First-principles data

Q: What does r²SCAN+rVV10 give for C₅H₅N₂NaO₄ [P1̄]?
A: The electrons per atom (filled shells, H 1s) is 0.6 and the band centre from the valence band top (filled shells, H 1s) is -6.57 eV.

Q: What does r²SCAN+rVV10 give for Pd₃VTe₄ [R3m]?
A: The mean Bader charge (Pd) is -0.26 e, the mean Bader charge (V) is 1.15 e and the mean Bader charge (Te) is -0.09 e.

Q: What does r²SCAN+rVV10 give for La4P2TeS [P2/m]?
A: The electrons per atom (filled shells, La 5d) is 2.0, the electrons per atom (filled shells, La 4f) is 0.2, the band centre from the Fermi level (filled shells, La 4f) is -2.34 eV, the electrons per atom (filled shells, P 3p) is 3.8, the band centre from the Fermi level (filled shells, P 3p) is -2.57 eV and the electrons per atom (filled shells, Te 5s) is 1.5.

Q: What does DFT (r2SCAN) give for BaAg₂SnF₈ [P2/m]?
A: The theoretical least direct gap is 1.99 eV and the theoretical band gap with spin-orbit coupling is 1.93 eV.

Q: What does DFT (r2SCAN) give for Zr₅Ga₂Sn₂ [Cmce]?
A: The mean interband ε2 from 800 to 2500 nm is 30.

Q: What does r²SCAN+rVV10 give for TlSrCl₃ [Cmcm]?
A: The electrons per atom (filled shells, Tl 6s) is 2.0, the band centre from the valence band top (filled shells, Tl 6s) is -2.76 eV, the electrons per atom (filled shells, Tl 6p) is 0.8, the electrons per atom (filled shells, Cl 3p) is 5.7 and the band centre from the valence band top (filled shells, Cl 3p) is -1.54 eV.

Task: estimate the DFT (r2SCAN) result for Sr₆In₅ [Immm].
Answer: density 4.57 g/cm³

Task: estimate the DFT (r2SCAN) result for Cs2SrSnO4 [I-4].
Answer: theoretical band gap 3.28 eV

Q: What does DFT (r2SCAN) give for Y₄Pd₂Zn [R3̄m]?
A: The theoretical band gap is 0.00 eV.

Task: estimate the r²SCAN+U result for Cs₂CoPd₃F₁₂ [P1̄].
Answer: electron density of states mass 6.7 m_e, effective density of conduction states at 300 K 4.4e+20 per cm³, distance to the next conduction band of its spin 0.27 eV, distance to the conduction bottom of the other spin 0.00 eV, hole mass 2.7 m_e and hole density of states mass 5.9 m_e

Q: What does DFT (r2SCAN) give for Zr3Mn2Ga [P4/mmm]?
A: The mean Bader basin volume (Zr) is 17.5 Å³, the mean Bader basin volume (Mn) is 19.6 Å³ and the mean Bader basin volume (Ga) is 21.3 Å³.

Q: What does r²SCAN+rVV10 give for C₁₂H₈O₃ [P1̄]?
A: The nearest neighbours (C–H) is 1.08 Å, the nearest neighbours (C–O) is 1.22 Å and the nearest neighbours (C–C) is 1.36 Å.

Q: What does r²SCAN+rVV10 give for Ca₂Al(OH)₆I·2H₂O [P1]?
A: The nearest neighbours (O–H) is 0.96 Å, the nearest neighbours (Al–O) is 1.90 Å, the nearest neighbours (Ca–O) is 2.35 Å and the nearest neighbours (H–I) is 2.53 Å.

Task: estimate the r²SCAN+rVV10 result for CuN₃ [I4₁/amd].
Answer: distance to the next valence band 0.00 eV

Q: What does r²SCAN+rVV10 give for Sr₂HfS₄ [P2₁/m]?
A: The nearest neighbours (Hf–S) is 2.36 Å and the nearest neighbours (Sr–S) is 2.95 Å.

Task: estimate the hybrid DFT (HSE06) result for CsKPbBr₄ [I4mm].
Answer: theoretical least direct gap 2.87 eV, theoretical band gap with spin-orbit coupling 1.98 eV and theoretical least direct gap with spin-orbit coupling 1.98 eV